First-principles data

With HSE, we obtain for Cd2AlSbSe2 (Imm2) a net magnetization of 0.00 Bohr magnetons per atom.
Calculations on LiBeSb (P6_3mc) with r²SCAN yield a net magnetization of 0.00 Bohr magnetons per atom.
With r2SCAN+D4, we obtain for BrF3 (P2_12_12_1) a net magnetization of 0.00 Bohr magnetons per atom.
Calculations on AlN with r²SCAN yield a net magnetization of 0.00 Bohr magnetons per atom.